Calculated properties

hybrid DFT (HSE06) predicts that As3Hf2Sn [P-4m2] has a density of states within about 0.2 eV of the Fermi energy of 0.261 states/eV per atom.
TASK gives HfNi5 [Cmmm] (remark: doubtful: the average over energy may be far from the value at the Fermi level itself, and can even change the other way) a density of states within about 0.2 eV of the Fermi energy of 0.919 states/eV per atom.
r2SCAN+D3(BJ) gives B27 titanium monosilicide (+0.5% biaxial strain in the (001) plane) a density of states within about 0.2 eV of the Fermi energy of 0.267 states/eV per atom, an energy difference ΔE with respect to the unstrained lattice of 0.746 meV/atom and an average in-plane normal stress (+ tensile, − compressive) of 1.706 GPa.
hybrid DFT (HSE06) gives SrLaAg2Si2 [P-3m1] (on the lattice of SrLaAg2Ge2) a density of states within about 0.2 eV of the Fermi energy of 0.513 states/eV per atom.
DFT (r2SCAN) gives Pd6ScZr [P4/mmm] a density of states within about 0.2 eV of the Fermi energy of 0.253 states/eV per atom.
MVS gives W2MoCr [Fm-3m] (on the lattice of V2MoCr) a density of states within about 0.2 eV of the Fermi energy of 0.393 states/eV per atom, a ⟨vF⟩ of 4.441 10⁵ m/s and a largest local magnetic moment (spin contribution) of 0.117 μ_B.
HSE06+D3(BJ) gives Hf3SSe2Te3 [P3m1] (-4.5% biaxial strain in the (0001) plane) a density of states within about 0.2 eV of the Fermi energy of 0.209 states/eV per atom, an energy difference ΔE with respect to the unstrained lattice of 43.95 meV/atom and an average in-plane normal stress (+ tensile, − compressive) of -6.783 GPa.
hybrid DFT (HSE06) predicts that Ru6TaTi [P4/mmm] has a density of states within about 0.2 eV of the Fermi energy of 0.912 states/eV per atom.
SG4 predicts that Nb6PtV [Pm-3] has a density of states within about 0.2 eV of the Fermi energy of 1.318 states/eV per atom.
LAK gives Heusler InPd2Ti a density of states within about 0.2 eV of the Fermi energy of 0.823 states/eV per atom and a ⟨vF⟩ of 3.163 10⁵ m/s.
hybrid DFT (HSE06) gives Ba2Ge5Pd2Si [Amm2] a density of states within about 0.2 eV of the Fermi energy of 0.307 states/eV per atom.
MS0 predicts that Mg6NTl2 [Fm-3m] has a density of states within about 0.2 eV of the Fermi energy of 0.424 states/eV per atom.
MS0 predicts that As2In3N [P3m1] (+2% biaxial strain in the (10-10) plane, other dimensions held) has a density of states within about 0.2 eV of the Fermi energy of 0.120 states/eV per atom, an energy difference ΔE with respect to the unstrained lattice of 7.359 meV/atom and an average in-plane normal stress (+ tensile, − compressive) of 2.804 GPa.
TM predicts that NbPdPtRu [Pmmm] has a density of states within about 0.2 eV of the Fermi energy of 0.687 states/eV per atom and a ⟨vF⟩ of 3.474 10⁵ m/s.
hybrid DFT (HSE06) gives TaTi5 [P-62m] a density of states within about 0.2 eV of the Fermi energy of 0.954 states/eV per atom.
DFT (PBEsol) gives HfZrTa2Ge2 [I4mm] (+1% uniaxial strain along [110], other dimensions held) a density of states within about 0.2 eV of the Fermi energy of 0.463 states/eV per atom, an energy difference ΔE with respect to the unstrained lattice of 2.013 meV/atom and a uniaxial stress σ (positive in tension) of 3.430 GPa.
DFT (PBEsol) predicts that AgBaGaZn2 [Imm2] (at 2 GPa) has a density of states within about 0.2 eV of the Fermi energy of 0.491 states/eV per atom.
LAK gives AuIn4Pd [P4/mmm] a density of states within about 0.2 eV of the Fermi energy of 0.308 states/eV per atom.
optB88-vdW predicts that D1a Ni4W (+2% uniaxial strain along [100]) has a density of states within about 0.2 eV of the Fermi energy of 0.896 states/eV per atom.
LDA (VWN) gives YPt2Al3 [P6/mmm] a density of states within about 0.2 eV of the Fermi energy of 0.413 states/eV per atom.
hybrid DFT (HSE06) gives HfIn3Zr2 [P4/mmm] a density of states within about 0.2 eV of the Fermi energy of 0.504 states/eV per atom.
DFT (PBEsol) gives AlHfInZr [P4mm] (on the lattice of HfTiInAl) a density of states within about 0.2 eV of the Fermi energy of 0.679 states/eV per atom, a ⟨vF⟩ of 4.176 10⁵ m/s, a polarization-averaged intraband plasma energy of 4.915 eV, a basal-plane Drude plasma energy ħω_p of 5.649 eV, an unscreened plasma frequency along c of 2.939 eV and a ⟨ρλ⟩ (orientational average) of 10.67 10⁻¹⁶ Ω m².
MS1 gives NbTa4Ti [F-43m] (on the lattice of TiNbCr4) a density of states within about 0.2 eV of the Fermi energy of 0.795 states/eV per atom.
hybrid DFT (HSE06) predicts that GeSiTi4 [I422] has a density of states within about 0.2 eV of the Fermi energy of 0.367 states/eV per atom.
DFT (r2SCAN) gives Nb2TiV [F-43m] a density of states within about 0.2 eV of the Fermi energy of 1.867 states/eV per atom, a ⟨vF⟩ of 3.563 10⁵ m/s, a polarization-averaged intraband plasma energy of 6.845 eV and a ⟨ρλ⟩ (orientational average) of 4.293 10⁻¹⁶ Ω m².
r2SCAN+rVV10 gives Ge3C [P3m1] (-0.8% biaxial strain in the (10-10) plane) a density of states within about 0.2 eV of the Fermi energy of 0.147 states/eV per atom, an energy difference ΔE with respect to the unstrained lattice of 1.661 meV/atom and an average in-plane normal stress (+ tensile, − compressive) of -1.931 GPa.
LDA (VWN) predicts that A15 V3Ga [Pm-3n] has a density of states within about 0.2 eV of the Fermi energy of 1.875 states/eV per atom.
optB86b-vdW+SOC gives Ru6GeSi2 [P-62m] (on the lattice of Pd6GeSi2) a density of states within about 0.2 eV of the Fermi energy of 1.281 states/eV per atom, a largest local magnetic moment (spin contribution) of 0.336 μ_B and a largest absolute orbital contribution to an atom's magnetic moment of 0.017 μ_B.
DFT (r2SCAN) gives Ge3Pb2 [R3m] a density of states within about 0.2 eV of the Fermi energy of 0.139 states/eV per atom.
DFT (PBEsol) predicts that hexagonal zirconium monoxide (+5.4% shear strain between [0001] and [1-100]) has a density of states within about 0.2 eV of the Fermi energy of 0.065 states/eV per atom, an energy difference ΔE with respect to the unstrained lattice of 16.26 meV/atom and a σ_shear of 7.608 GPa.
HISS gives Ca2Au3Si [R-3m] a density of states within about 0.2 eV of the Fermi energy of 0.316 states/eV per atom.
HISS gives N5Ta4Ti [P-6m2] a density of states within about 0.2 eV of the Fermi energy of 0.202 states/eV per atom.